DFT results

Q: What does transition-state theory on rev-vdW-DF2//r2SCAN+rVV10 give for the reaction O-H* + InCp → O-In* + CpH (InCp = (cyclopentadienyl)indium) on amorphous HfO2 surface bearing 6.7 OH groups per nm² (1.19 nm² slab cell, gas phase at 10 Pa) (remark: this method missed its lab check on sticking probabilities; one patch of a glass that a learned potential made)?
A: The log10(r_net / s⁻¹) per site at 150 °C, competing reactions neglected is 0.7, the log10(r_net / s⁻¹) per site at 250 °C, competing reactions neglected is 0.5, the log10(r_net / s⁻¹) per site at 350 °C, competing reactions neglected is 0.5 and the log10(r_net / s⁻¹) per site at 450 °C, competing reactions neglected is 0.4.

Q: What does transition-state theory on ωB97M-V//r2SCAN+rVV10 give for the reaction [C2H3O2]* + Mo(MeCp)(CO)2(NO) → [C2H3O2]Mo(MeCp)(CO)(NO)* + CO (Mo(MeCp)(CO)2(NO) = dicarbonyl(methylcyclopentadienyl)(nitrosyl)molybdenum) at a full inhibitor layer of acetic acid (bound by AcOH + OH* → C2H3O2* + H2O; 3.4 per nm²) on amorphous SiO2 with 4.1 OH per nm² (1.45 nm² cell, gas at 10 Pa) (remark: not checked against measurements; from a constrained structure, not a true saddle; one patch of a glass that a learned potential made; the slab has a lower form; with estimated vibrations)?
A: The log10(r_net / s⁻¹) per site at 150 °C, competing reactions neglected is -7.9, the log10(r_net / s⁻¹) per site at 250 °C, competing reactions neglected is -6.6 and the log10(r_net / s⁻¹) per site at 350 °C, competing reactions neglected is -5.7.

Task: estimate the transition-state theory on r2SCAN+rVV10 result for the reaction MoCl5 → MoCl4* + Cl* at a full inhibitor layer of phenylphosphonic acid (bound by PhPO3H2 → PC6H6O3* + ½ H2; 4.5 per nm²), less one molecule per cell, on clean TiN(100) (1.78 nm² slab cell, gas phase at 10 Pa) (remark: not checked against measurements; a product has no bond to the surface, and might desorb; each molecule is taken to wait as the bound ion; from a constrained structure, not a true saddle; the adsorbed precursor is ionized, so this holds only at about one per cell; the product can fall back, so it assumes a further step that takes 1 s; the top may be a constrained point on the way into the layer; with estimated vibrations).
Answer: log10(r_net / s⁻¹) per site at 250 °C, competing reactions neglected 1.1, log10(r_net / s⁻¹) per site at 400 °C, competing reactions neglected 0.4 and log10(r_net / s⁻¹) per site at 550 °C, competing reactions neglected -0.6

Task: estimate the transition-state theory on optB88-vdW//r2SCAN+rVV10 result for the reaction Hf(NMe2)4 → C8H23HfN4* + H* (by C-H scission; Hf(NMe2)4 = tetrakis(dimethylamido)hafnium) at a full inhibitor layer of octylphosphonic acid (bound by OctPO3H2 → PC8H18O3* + ½ H2; 5.4 per nm²), less one molecule per cell, on bare W(110) slab (1.48 nm² slab cell, gas phase at 10 Pa) (remark: not checked against measurements; from a constrained structure, not a true saddle; the final products' energy is unknown; the inhibitors move aside, over an unknown barrier; the reference layer relaxed to a lower form; with estimated vibrations).
Answer: log10(r_net / s⁻¹) per site at 150 °C, competing reactions neglected -77.8, log10(r_net / s⁻¹) per site at 250 °C, competing reactions neglected -64.2 and log10(r_net / s⁻¹) per site at 350 °C, competing reactions neglected -55.0

Task: estimate the transition-state theory on rev-vdW-DF2//r2SCAN+rVV10 result for the reaction Ru(EtCp)2 → C14H17Ru* + H* (by C-H scission; Ru(EtCp)2 = bis(ethylcyclopentadienyl)ruthenium) at a full inhibitor layer of 1-hexene (bound by BuCHCH2 → C6H11* + ½ H2; 2.7 per nm²) on bare Cu(111) slab (1.48 nm² slab cell, gas phase at 10 Pa) (remark: not checked against measurements; an unconfirmed saddle; assumes that the H is carried off; with estimated vibrations).
Answer: log10(r_net / s⁻¹) per site at 150 °C, competing reactions neglected -9.6, log10(r_net / s⁻¹) per site at 250 °C, competing reactions neglected -7.9 and log10(r_net / s⁻¹) per site at 350 °C, competing reactions neglected -6.6

Q: What does transition-state theory on optB88-vdW//r2SCAN+rVV10 give for the reaction [C4H9S]* + TiBr4 → Br* + [C4H9S]TiBr3 at a full inhibitor layer of butanethiol (bound by BuSH → C4H9S* + ½ H2; 5.7 per nm²), less one molecule per cell, on bare Ru(0001) slab (1.57 nm² slab cell, gas phase at 10 Pa) (remark: not checked against measurements; from a constrained structure, not a true saddle; the adsorbed precursor is ionized, so this holds only at about one per cell; the products lie above the transition state; the separated products may be too high; the top may be a constrained point on the way into the layer; with estimated vibrations)?
A: The log10(r_net / s⁻¹) per site at 250 °C, competing reactions neglected is -2.8, the log10(r_net / s⁻¹) per site at 400 °C, competing reactions neglected is -0.9 and the log10(r_net / s⁻¹) per site at 550 °C, competing reactions neglected is 0.1.